Simulation summary

With HSE06 on r2SCAN geometries, we obtain for a Zn atom (bonded to 4 O at 1.92 to 2.06 Å) in amorphous InGaZnO4 (cooled at 3 K/ps) (defect-free, quenched sample 2) (remark: such values missed their lab check; a learned potential made the glass) a ⁶⁷Zn NQCC (C_Q) of -21.4 MHz.